First-principles data

According to HSE06+SOC, the junction between InGaAs (81.25% In) and In₀.₆₈₇₅Al₀.₁₈₇₅Ga₀.₁₂₅As₀.₇₅Sb₀.₂₅ grown on In₀.₆₂₅Al₀.₃₇₅As(001) has a conduction band lineup (In₀.₆₈₇₅Al₀.₁₈₇₅Ga₀.₁₂₅As₀.₇₅Sb₀.₂₅ measured from In₀.₈₁₂₅Ga₀.₁₈₇₅As) of 0.337 eV, a valence band lineup (In₀.₈₁₂₅Ga₀.₁₈₇₅As measured from In₀.₆₈₇₅Al₀.₁₈₇₅Ga₀.₁₂₅As₀.₇₅Sb₀.₂₅) of -0.192 eV, a theoretical energy gap of In₀.₈₁₂₅Ga₀.₁₈₇₅As of 0.412 eV and a theoretical energy gap of In₀.₆₈₇₅Al₀.₁₈₇₅Ga₀.₁₂₅As₀.₇₅Sb₀.₂₅ of 0.557 eV. At the HSE06+SOC level, the junction between In₀.₁₂₅Ga₀.₈₇₅As₀.₅P₀.₅ and AlAs grown on GaAs(001) shows a conduction band lineup (AlAs measured from In₀.₁₂₅Ga₀.₈₇₅As₀.₅P₀.₅) of -0.0435 eV, a valence band lineup (In₀.₁₂₅Ga₀.₈₇₅As₀.₅P₀.₅ measured from AlAs) of 0.407 eV, a theoretical energy gap of In₀.₁₂₅Ga₀.₈₇₅As₀.₅P₀.₅ of 1.61 eV and a theoretical energy gap of AlAs of 1.97 eV. At the HSE06+SOC level, the junction between AlGaN (50% Al) and GaN grown on GaN(101̄0) shows a conduction band lineup (GaN measured from Al₀.₅Ga₀.₅N) of -0.504 eV, a theoretical energy gap of Al₀.₅Ga₀.₅N of 3.98 eV and a theoretical energy gap of GaN of 3.22 eV. According to HSE06+SOC, the junction between In₀.₅₆₂₅Al₀.₃₇₅Ga₀.₀₆₂₅P and In₀.₁₂₅Al₀.₈₇₅As₀.₇₅P₀.₂₅ grown on Al₀.₅₆₂₅Ga₀.₄₃₇₅As(001) has a conduction band lineup (In₀.₁₂₅Al₀.₈₇₅As₀.₇₅P₀.₂₅ measured from In₀.₅₆₂₅Al₀.₃₇₅Ga₀.₀₆₂₅P) of -0.145 eV, a valence band lineup (In₀.₅₆₂₅Al₀.₃₇₅Ga₀.₀₆₂₅P measured from In₀.₁₂₅Al₀.₈₇₅As₀.₇₅P₀.₂₅) of -0.117 eV, a theoretical energy gap of In₀.₅₆₂₅Al₀.₃₇₅Ga₀.₀₆₂₅P of 2.23 eV and a theoretical energy gap of In₀.₁₂₅Al₀.₈₇₅As₀.₇₅P₀.₂₅ of 1.96 eV. According to a dielectric-dependent hybrid+SOC, the junction between β-Al₀.₅In₀.₅GaO₃ and β-AlIn₀.₅Ga₀.₅O₃ grown on β-Al₀.₇₅In₀.₅Ga₀.₇₅O₃(010) has a conduction band lineup (β-AlIn₀.₅Ga₀.₅O₃ measured from β-Al₀.₅In₀.₅GaO₃) of 0.160 eV, a theoretical energy gap of β-Al₀.₅In₀.₅GaO₃ of 4.69 eV and a theoretical energy gap of β-AlIn₀.₅Ga₀.₅O₃ of 5.10 eV. At the HSE06+SOC level, Cd0.5Mg0.5Se/Zn0.5Mg0.5Se on InP(001) shows a conduction band lineup (Zn₀.₅Mg₀.₅Se measured from Cd₀.₅Mg₀.₅Se) of 0.451 eV, a valence band lineup (Cd₀.₅Mg₀.₅Se measured from Zn₀.₅Mg₀.₅Se) of -0.0155 eV, a theoretical energy gap of Cd₀.₅Mg₀.₅Se of 2.33 eV and a theoretical energy gap of Zn₀.₅Mg₀.₅Se of 2.76 eV. According to HSE06+SOC, the junction between In₀.₃₇₅Al₀.₄₃₇₅Ga₀.₁₈₇₅As and In₀.₆₂₅Al₀.₃₇₅P₀.₅Sb₀.₅ grown on InP(001) has a conduction band lineup (In₀.₆₂₅Al₀.₃₇₅P₀.₅Sb₀.₅ measured from In₀.₃₇₅Al₀.₄₃₇₅Ga₀.₁₈₇₅As) of 0.356 eV, a valence band lineup (In₀.₃₇₅Al₀.₄₃₇₅Ga₀.₁₈₇₅As measured from In₀.₆₂₅Al₀.₃₇₅P₀.₅Sb₀.₅) of -0.502 eV, a theoretical energy gap of In₀.₃₇₅Al₀.₄₃₇₅Ga₀.₁₈₇₅As of 1.28 eV and a theoretical energy gap of In₀.₆₂₅Al₀.₃₇₅P₀.₅Sb₀.₅ of 1.13 eV. At the HSE06+SOC level, the junction between GaAsP (12.5% P) and InGaAs (6.25% In) grown on In₀.₀₆₂₅Al₀.₉₃₇₅As(001) shows a conduction band lineup (In₀.₀₆₂₅Ga₀.₉₃₇₅As measured from GaAs₀.₈₇₅P₀.₁₂₅) of -0.135 eV, a valence band lineup (GaAs₀.₈₇₅P₀.₁₂₅ measured from In₀.₀₆₂₅Ga₀.₉₃₇₅As) of -0.0189 eV, a theoretical energy gap of GaAs₀.₈₇₅P₀.₁₂₅ of 1.29 eV and a theoretical energy gap of In₀.₀₆₂₅Ga₀.₉₃₇₅As of 1.14 eV. At the HSE06+SOC level, ZnSe/ZnS0.75Se0.25 on ZnS0.5Se0.5(001) shows a conduction band lineup (ZnS₀.₇₅Se₀.₂₅ measured from ZnSe) of 0.107 eV, a valence band lineup (ZnSe measured from ZnS₀.₇₅Se₀.₂₅) of 0.499 eV, a theoretical energy gap of ZnSe of 2.33 eV and a theoretical energy gap of ZnS₀.₇₅Se₀.₂₅ of 2.93 eV. At the a dielectric-dependent hybrid+SOC level, the junction between β-Al₀.₂₅In₀.₅Ga₁.₂₅O₃ and β-Al₀.₂₅In₀.₂₅Ga₁.₅O₃ grown on β-Ga₂O₃(010) shows a conduction band lineup (β-Al₀.₂₅In₀.₂₅Ga₁.₅O₃ measured from β-Al₀.₂₅In₀.₅Ga₁.₂₅O₃) of 0.315 eV, a theoretical energy gap of β-Al₀.₂₅In₀.₅Ga₁.₂₅O₃ of 4.58 eV and a theoretical energy gap of β-Al₀.₂₅In₀.₂₅Ga₁.₅O₃ of 5.02 eV. According to HSE06+SOC, GaAs/Al0.0625Ga0.9375As0.625P0.375 on GaAs(001) has a conduction band lineup (Al₀.₀₆₂₅Ga₀.₉₃₇₅As₀.₆₂₅P₀.₃₇₅ measured from GaAs) of 0.224 eV, a valence band lineup (GaAs measured from Al₀.₀₆₂₅Ga₀.₉₃₇₅As₀.₆₂₅P₀.₃₇₅) of 0.141 eV, a theoretical energy gap of GaAs of 1.30 eV and a theoretical energy gap of Al₀.₀₆₂₅Ga₀.₉₃₇₅As₀.₆₂₅P₀.₃₇₅ of 1.67 eV. According to HSE06+SOC, MgSe/CdSe on Cd0.5Mg0.5Se(001) has a conduction band lineup (CdSe measured from MgSe) of -1.29 eV, a valence band lineup (MgSe measured from CdSe) of -0.799 eV, a theoretical energy gap of MgSe of 3.45 eV and a theoretical energy gap of CdSe of 1.36 eV. According to HSE06+SOC, In0.25Ga0.75As0.25Sb0.75/In0.375Al0.5Ga0.125As on In0.625Al0.375As(001) has a conduction band lineup (In₀.₃₇₅Al₀.₅Ga₀.₁₂₅As measured from In₀.₂₅Ga₀.₇₅As₀.₂₅Sb₀.₇₅) of 0.00434 eV, a valence band lineup (In₀.₂₅Ga₀.₇₅As₀.₂₅Sb₀.₇₅ measured from In₀.₃₇₅Al₀.₅Ga₀.₁₂₅As) of 0.885 eV, a theoretical energy gap of In₀.₂₅Ga₀.₇₅As₀.₂₅Sb₀.₇₅ of 0.396 eV and a theoretical energy gap of In₀.₃₇₅Al₀.₅Ga₀.₁₂₅As of 1.29 eV. According to HSE06+SOC, In0.4375Ga0.5625Sb/InSb on In0.8125Al0.1875Sb(001) (remark: a layer has next to no gap) has a conduction band lineup (InSb measured from In₀.₄₃₇₅Ga₀.₅₆₂₅Sb) of 0.117 eV, a valence band lineup (In₀.₄₃₇₅Ga₀.₅₆₂₅Sb measured from InSb) of 0.0675 eV, a theoretical energy gap of In₀.₄₃₇₅Ga₀.₅₆₂₅Sb of -0.0865 eV and a theoretical energy gap of InSb of 0.0975 eV. According to HSE06+SOC, In0.1875Al0.125Ga0.6875As/GaAs0.8125P0.1875 on GaAs(001) has a conduction band lineup (GaAs₀.₈₁₂₅P₀.₁₈₇₅ measured from In₀.₁₈₇₅Al₀.₁₂₅Ga₀.₆₈₇₅As) of 0.157 eV, a valence band lineup (In₀.₁₈₇₅Al₀.₁₂₅Ga₀.₆₈₇₅As measured from GaAs₀.₈₁₂₅P₀.₁₈₇₅) of 0.0731 eV, a theoretical energy gap of In₀.₁₈₇₅Al₀.₁₂₅Ga₀.₆₈₇₅As of 1.23 eV and a theoretical energy gap of GaAs₀.₈₁₂₅P₀.₁₈₇₅ of 1.46 eV. According to HSE06+SOC, the junction between AlGaN (12.5% Al) and AlGaN (56.25% Al) grown on Al₀.₆₈₇₅Ga₀.₃₁₂₅N(0001) has a conduction band lineup (Al₀.₅₆₂₅Ga₀.₄₃₇₅N measured from Al₀.₁₂₅Ga₀.₈₇₅N) of 0.533 eV, a theoretical energy gap of Al₀.₁₂₅Ga₀.₈₇₅N of 3.56 eV and a theoretical energy gap of Al₀.₅₆₂₅Ga₀.₄₃₇₅N of 4.50 eV. At the a dielectric-dependent hybrid+SOC level, the junction between Ba₀.₅Ca₀.₅HfO₃ and SrSnO₃ grown on SrSnO₃(001) (remark: this method failed a lab check: barrier for electrons) shows a conduction band lineup (SrSnO₃ measured from Ba₀.₅Ca₀.₅HfO₃) of -1.88 eV. According to HSE06+SOC, the junction between GaSb and HgMgSe (18.75% Hg) grown on GaSb(110) (remark: this method failed a lab check: barrier for electrons) has a conduction band lineup (Hg₀.₁₈₇₅Mg₀.₈₁₂₅Se measured from GaSb) of -0.246 eV. At the HSE06+SOC level, the junction between ZnCdSe (18.75% Zn) and Cd₀.₅Mg₀.₅S₀.₂₅Se₀.₄₃₇₅Te₀.₃₁₂₅ grown on InP(001) shows a conduction band lineup (Cd₀.₅Mg₀.₅S₀.₂₅Se₀.₄₃₇₅Te₀.₃₁₂₅ measured from Zn₀.₁₈₇₅Cd₀.₈₁₂₅Se) of 0.570 eV, a valence band lineup (Zn₀.₁₈₇₅Cd₀.₈₁₂₅Se measured from Cd₀.₅Mg₀.₅S₀.₂₅Se₀.₄₃₇₅Te₀.₃₁₂₅) of -0.124 eV, a theoretical energy gap of Zn₀.₁₈₇₅Cd₀.₈₁₂₅Se of 1.46 eV and a theoretical energy gap of Cd₀.₅Mg₀.₅S₀.₂₅Se₀.₄₃₇₅Te₀.₃₁₂₅ of 1.90 eV. At the HSE06+SOC level, GaN/Al0.125Ga0.875N on GaN(0001) shows a conduction band lineup (Al₀.₁₂₅Ga₀.₈₇₅N measured from GaN) of 0.155 eV, a theoretical energy gap of GaN of 3.22 eV and a theoretical energy gap of Al₀.₁₂₅Ga₀.₈₇₅N of 3.47 eV. According to HSE06+SOC, the junction between In₀.₁₈₇₅Al₀.₆₈₇₅Ga₀.₁₂₅As₀.₃₇₅P₀.₆₂₅ and GaAsP (18.75% P) grown on GaAs(001) has a conduction band lineup (GaAs₀.₈₁₂₅P₀.₁₈₇₅ measured from In₀.₁₈₇₅Al₀.₆₈₇₅Ga₀.₁₂₅As₀.₃₇₅P₀.₆₂₅) of 0.0437 eV, a valence band lineup (In₀.₁₈₇₅Al₀.₆₈₇₅Ga₀.₁₂₅As₀.₃₇₅P₀.₆₂₅ measured from GaAs₀.₈₁₂₅P₀.₁₈₇₅) of -0.576 eV, a theoretical energy gap of In₀.₁₈₇₅Al₀.₆₈₇₅Ga₀.₁₂₅As₀.₃₇₅P₀.₆₂₅ of 1.99 eV and a theoretical energy gap of GaAs₀.₈₁₂₅P₀.₁₈₇₅ of 1.46 eV. At the HSE06+SOC level, the junction between AlAs and Al₀.₇₅Ga₀.₂₅P₀.₆₈₇₅Sb₀.₃₁₂₅ grown on GaAs(001) shows a conduction band lineup (Al₀.₇₅Ga₀.₂₅P₀.₆₈₇₅Sb₀.₃₁₂₅ measured from AlAs) of -0.0115 eV, a valence band lineup (AlAs measured from Al₀.₇₅Ga₀.₂₅P₀.₆₈₇₅Sb₀.₃₁₂₅) of -0.472 eV, a theoretical energy gap of AlAs of 1.97 eV and a theoretical energy gap of Al₀.₇₅Ga₀.₂₅P₀.₆₈₇₅Sb₀.₃₁₂₅ of 1.49 eV. According to HSE06+SOC, the junction between GaAs and Al₀.₈₇₅Ga₀.₁₂₅As₀.₅P₀.₅ grown on GaAs(001) has a conduction band lineup (Al₀.₈₇₅Ga₀.₁₂₅As₀.₅P₀.₅ measured from GaAs) of -0.0634 eV, a valence band lineup (GaAs measured from Al₀.₈₇₅Ga₀.₁₂₅As₀.₅P₀.₅) of 0.674 eV, a theoretical energy gap of GaAs of 1.30 eV and a theoretical energy gap of Al₀.₈₇₅Ga₀.₁₂₅As₀.₅P₀.₅ of 1.91 eV. At the HSE06+SOC level, the junction between GaAsSb (12.5% Sb) and ZnCdS (43.75% Zn) grown on GaAs(110) (remark: this method failed a lab check: barrier for electrons) shows a conduction band lineup (Zn₀.₄₃₇₅Cd₀.₅₆₂₅S measured from GaAs₀.₈₇₅Sb₀.₁₂₅) of -0.310 eV. At the HSE06+SOC level, the junction between In₀.₁₂₅Al₀.₀₆₂₅Ga₀.₈₁₂₅As and In₀.₁₂₅Al₀.₃₁₂₅Ga₀.₅₆₂₅As₀.₇₅P₀.₂₅ grown on GaAs(001) shows a conduction band lineup (In₀.₁₂₅Al₀.₃₁₂₅Ga₀.₅₆₂₅As₀.₇₅P₀.₂₅ measured from In₀.₁₂₅Al₀.₀₆₂₅Ga₀.₈₁₂₅As) of 0.372 eV, a valence band lineup (In₀.₁₂₅Al₀.₀₆₂₅Ga₀.₈₁₂₅As measured from In₀.₁₂₅Al₀.₃₁₂₅Ga₀.₅₆₂₅As₀.₇₅P₀.₂₅) of 0.277 eV, a theoretical energy gap of In₀.₁₂₅Al₀.₀₆₂₅Ga₀.₈₁₂₅As of 1.19 eV and a theoretical energy gap of In₀.₁₂₅Al₀.₃₁₂₅Ga₀.₅₆₂₅As₀.₇₅P₀.₂₅ of 1.84 eV. According to HSE06+SOC, the junction between SiGe (3.125% Ge) and Ge grown on Si₀.₅Ge₀.₅(001) has a conduction band lineup (Ge measured from Si₀.₉₆₈₇₅Ge₀.₀₃₁₂₅) of 0.653 eV, a valence band lineup (Si₀.₉₆₈₇₅Ge₀.₀₃₁₂₅ measured from Ge) of -0.773 eV, a theoretical energy gap of Si₀.₉₆₈₇₅Ge₀.₀₃₁₂₅ of 0.801 eV and a theoretical energy gap of Ge of 0.681 eV. According to HSE06+SOC, the junction between ZnCdSe (68.75% Zn) and Zn₀.₈₁₂₅Cd₀.₁₈₇₅Se₀.₅₆₂₅Te₀.₄₃₇₅ grown on Zn₀.₈₁₂₅Cd₀.₁₈₇₅Se₀.₅₆₂₅Te₀.₄₃₇₅(001) has a conduction band lineup (Zn₀.₈₁₂₅Cd₀.₁₈₇₅Se₀.₅₆₂₅Te₀.₄₃₇₅ measured from Zn₀.₆₈₇₅Cd₀.₃₁₂₅Se) of 0.357 eV, a valence band lineup (Zn₀.₆₈₇₅Cd₀.₃₁₂₅Se measured from Zn₀.₈₁₂₅Cd₀.₁₈₇₅Se₀.₅₆₂₅Te₀.₄₃₇₅) of -0.414 eV, a theoretical energy gap of Zn₀.₆₈₇₅Cd₀.₃₁₂₅Se of 1.78 eV and a theoretical energy gap of Zn₀.₈₁₂₅Cd₀.₁₈₇₅Se₀.₅₆₂₅Te₀.₄₃₇₅ of 1.72 eV. At the HSE06+SOC level, Zn0.1875Cd0.125Mg0.6875S/Zn0.1875Mg0.8125S0.3125Se0.4375Te0.25 on Zn0.3125Mg0.6875Se(001) shows a conduction band lineup (Zn₀.₁₈₇₅Mg₀.₈₁₂₅S₀.₃₁₂₅Se₀.₄₃₇₅Te₀.₂₅ measured from Zn₀.₁₈₇₅Cd₀.₁₂₅Mg₀.₆₈₇₅S) of 0.137 eV, a valence band lineup (Zn₀.₁₈₇₅Cd₀.₁₂₅Mg₀.₆₈₇₅S measured from Zn₀.₁₈₇₅Mg₀.₈₁₂₅S₀.₃₁₂₅Se₀.₄₃₇₅Te₀.₂₅) of -0.944 eV, a theoretical energy gap of Zn₀.₁₈₇₅Cd₀.₁₂₅Mg₀.₆₈₇₅S of 3.57 eV and a theoretical energy gap of Zn₀.₁₈₇₅Mg₀.₈₁₂₅S₀.₃₁₂₅Se₀.₄₃₇₅Te₀.₂₅ of 2.77 eV. According to HSE06+SOC, the junction between SiGe (37.5% Ge) and Si₀.₈₇₅Ge₀.₀₃₁₂₅Sn₀.₀₉₃₇₅ grown on Ge₀.₉₆₈₇₅Sn₀.₀₃₁₂₅(001) has a conduction band lineup (Si₀.₈₇₅Ge₀.₀₃₁₂₅Sn₀.₀₉₃₇₅ measured from Si₀.₆₂₅Ge₀.₃₇₅) of -0.0857 eV, a valence band lineup (Si₀.₆₂₅Ge₀.₃₇₅ measured from Si₀.₈₇₅Ge₀.₀₃₁₂₅Sn₀.₀₉₃₇₅) of 0.0718 eV, a theoretical energy gap of Si₀.₆₂₅Ge₀.₃₇₅ of 0.517 eV and a theoretical energy gap of Si₀.₈₇₅Ge₀.₀₃₁₂₅Sn₀.₀₉₃₇₅ of 0.504 eV. According to HSE06+SOC, the junction between In₀.₁₈₇₅Ga₀.₈₁₂₅As₀.₇₅Sb₀.₂₅ and In₀.₁₈₇₅Al₀.₃₁₂₅Ga₀.₅As₀.₇₅Sb₀.₂₅ grown on GaAs(001) has a conduction band lineup (In₀.₁₈₇₅Al₀.₃₁₂₅Ga₀.₅As₀.₇₅Sb₀.₂₅ measured from In₀.₁₈₇₅Ga₀.₈₁₂₅As₀.₇₅Sb₀.₂₅) of 0.298 eV, a valence band lineup (In₀.₁₈₇₅Ga₀.₈₁₂₅As₀.₇₅Sb₀.₂₅ measured from In₀.₁₈₇₅Al₀.₃₁₂₅Ga₀.₅As₀.₇₅Sb₀.₂₅) of 0.0996 eV, a theoretical energy gap of In₀.₁₈₇₅Ga₀.₈₁₂₅As₀.₇₅Sb₀.₂₅ of 0.726 eV and a theoretical energy gap of In₀.₁₈₇₅Al₀.₃₁₂₅Ga₀.₅As₀.₇₅Sb₀.₂₅ of 1.12 eV. At the a dielectric-dependent hybrid+SOC level, La0.5Bi0.5LuO3/Ba0.5Sr0.5Zr0.5Hf0.5O3 on La0.5Bi0.5LuO3(001) (remark: this method failed a lab check: barrier for electrons) shows a conduction band lineup (Ba₀.₅Sr₀.₅Zr₀.₅Hf₀.₅O₃ measured from La₀.₅Bi₀.₅LuO₃) of 0.608 eV. According to HSE06+SOC, the junction between Cd₀.₉₃₇₅Mg₀.₀₆₂₅Se₀.₅₆₂₅Te₀.₄₃₇₅ and Hg₀.₅Mg₀.₅Se₀.₆₂₅Te₀.₃₇₅ grown on CdS₀.₄₃₇₅Te₀.₅₆₂₅(001) has a conduction band lineup (Hg₀.₅Mg₀.₅Se₀.₆₂₅Te₀.₃₇₅ measured from Cd₀.₉₃₇₅Mg₀.₀₆₂₅Se₀.₅₆₂₅Te₀.₄₃₇₅) of -0.186 eV, a valence band lineup (Cd₀.₉₃₇₅Mg₀.₀₆₂₅Se₀.₅₆₂₅Te₀.₄₃₇₅ measured from Hg₀.₅Mg₀.₅Se₀.₆₂₅Te₀.₃₇₅) of 0.0899 eV, a theoretical energy gap of Cd₀.₉₃₇₅Mg₀.₀₆₂₅Se₀.₅₆₂₅Te₀.₄₃₇₅ of 1.25 eV and a theoretical energy gap of Hg₀.₅Mg₀.₅Se₀.₆₂₅Te₀.₃₇₅ of 1.15 eV.